Calculated properties

BaLuCuNiO5 (P4mm)
functional: GGA-PBEsol
reflectance at 589 nm: 44.20 %
refractive index at 589 nm: 1.399
extinction coefficient at 589 nm: 2.067
refractive index at 193 nm: 2.156
extinction coefficient at 193 nm: 0.685

MgKCl3 (R-3)
functional: HSE
volume: 27.1 Å³ per atom

tetragonal MoLi2Te4 (I-42m)
functional: GW (G0W0 from r²SCAN)
calculated band gap: 1.08 eV

monoclinic IrRb4S4 (C2/m)
functional: HSE
remark: not the ground state; without LO-TO splitting
highest zone-center phonon frequency: 386 cm⁻¹

tetragonal CoMo2 (I4/mcm)
functional: HSE
density of states within about 0.2 eV of the Fermi level: 0.754 states/eV per atom

CrFe5Si2 (I4/mmm)
functional: GGA-PBEsol
remark: doubtful
transverse speed of sound in a polycrystal: 3.930 km/s
elastic Debye temperature: 598.0 K

monoclinic C18H10Cl2Sb2O4 (P21/c)
functional: r²SCAN+D3(BJ)
calculated band gap: 0.00 eV

perovskite yttrium chromite, ε_[100] = +1.6%, uniaxial
functional: r²SCAN
remark: not the ground state; doubtful: the result may have an error that comes from the set-up or the analysis
mean electron effective mass: 1.60 electron masses

monoclinic Al2Zn4Y3 (C2/m)
functional: DFT-LDA
calculated band gap: 0.00 eV

La3Ru2Ge3 (C2/m), on the lattice of La3Ru2Sn3
functional: PET-OMat-S (machine-learned potential)
bulk modulus: 37 GPa

orthorhombic lanthana (Pnma), +1% isotropic strain within the (100) plane
functional: r²SCAN
calculated band gap: 2.96 eV
experiment: unstrained La2O3 (P-3m1): band gap 6.0 eV (approximate)

MgFeSn (P4/nmm), spins up-up-down-down
functional: WC
net magnetic moment: 0.00 μB per atom

Cu3Au-type Pt3Ti
functional: HSE
remark: doubtful: it includes the strain energy of another functional's geometry
formation energy: -1.01 eV per atom

tetragonal NbTiN2 (P4/mmm)
functional: GGA-PBEsol
calculated band gap: 0.00 eV

rhombohedral HgNa4P2 (R-3m)
functional: GGA-PBEsol
mean electron effective mass: 0.22 electron masses

cubic VKN2 (Fd-3m)
functional: GGA-PBEsol
remark: doubtful
mean electronic relative permittivity: 18.50
long-wavelength refractive index (mean over directions): 4.301

monoclinic HgCd4Te2Se3 (Cm)
functional: SevenNet-l3i5 (machine-learned potential)
formation energy: -0.47 eV per atom

KNaBeGeF6 (R3)
functional: GGA-PBEsol
formation energy: -2.67 eV per atom

hexagonal SnPdU (P63/mmc)
functional: r²SCAN
formation energy: -0.55 eV per atom

monoclinic HfW2ZrC4 (C2/m)
functional: GGA-PBEsol
volume: 11.2 Å³ per atom

monoclinic silicon tetrabromide (C2/c), P = 8 GPa
functional: G0W0+BSE
binding energy of the lowest direct exciton: 0.946 eV
energy of the lowest bright exciton: 5.931 eV
refractive index at 589 nm with excitons: 2.009

NiAl2Cu3 (Pmmm)
functional: GGA-PBEsol
remark: without LO-TO splitting
highest zone-center phonon frequency: 347 cm⁻¹

hexagonal InCuAg (P-6m2)
functional: r²SCAN
formation energy: 0.08 eV per atom

MnPt2Co3 (C2/m), +1.5% uniaxial strain along [010]
functional: GGA-PBEsol
calculated band gap: 0.00 eV

cubic AuMgSb (F-43m)
functional: WC
density of states within about 0.2 eV of the Fermi level: 0.184 states/eV per atom
mean Fermi velocity: 7.105 10⁵ m/s

SnAsS3 (R-3)
functional: TASK
hole mass (harmonic mean over directions): 0.848 m_e

monoclinic lead metastannate (C2/m), -1.5% isotropic strain within the (001) plane
functional: rev-vdW-DF2
energy relative to the unstrained cell: 4.975 meV/atom
mean in-plane stress, positive in tension: -3.257 GPa

VBr3 (C2/m), spins alternating (100) planes
functional: PBEsol+SOC
density of states within about 0.4 eV of the Fermi level: 0.941 states/eV per atom
largest spin moment on one atom: 1.863 μB
largest orbital moment on one atom, in size: 0.100 μB

tetragonal Al2CoIr (P4/mmm), using the IrCoGa2 cell parameters
functional: GGA-PBEsol
net magnetic moment: 0.05 μB per atom

orthorhombic YLa2SbP (Pmc21)
functional: r²SCAN
density of states within about 0.2 eV of the Fermi level: 0.878 states/eV per atom

orthorhombic Co6WTa5 (Immm)
functional: r²SCAN+rVV10
remark: doubtful: a missing or small moment may come from starting with too little spin, or none
volume: 13.7 Å³ per atom

monoclinic Bi2NiCu4Ag (Pm)
functional: GGA-PBEsol
volume: 16.1 Å³ per atom